dehydrated a-SiO2 (strained, exposed Si sites, 1.4 free OH nm⁻²), C atom (in C6H15O3Si; bonded to 3 H and C; one of 3 alike) of reacted Si(OEt)4 (split into C6H15O3Si (on O) and C2H5O (on Si)), coverage 0.69 per nm² / PBEsol ΔSCF on r²SCAN+rVV10 geometries (remark: not checked against measurements; one small patch, and a learned potential made the glass; the surface is metastable, as it has a lower form; other products may be lower) / core-level C 1s binding-energy shift (relative to C bonded to 3 H and C in gaseous Si(OEt)4) 0.19 eV
hydroxylated α-Al2O3(0001), with 15.3 bridging OH per nm², C atom (in C2H5Al; bonded to 3 H and C) of the adsorbed product of the step O-H* + O-AlEt2* → (O)2AlEt* + C2H6 (earlier: AlEt3 monomer binds at O-H and loses Et as C2H6), coverage 0.73 per nm² / PBEsol ΔSCF on r²SCAN+rVV10 geometries (remark: not checked against measurements; the product may have lower forms) / core-level C 1s binding-energy shift (relative to C bonded to 3 H and C in gaseous AlEt3) -1.09 eV